Computed values

Within HSE06 hybrid DFT, the (100) surface of SrTiO3 (P21/m) (16.1 Å film) is found to have an electron affinity (EA) of 1.69 eV. Experiment gives SrTiO3 (Pm-3m) an electron affinity of 3.9 eV.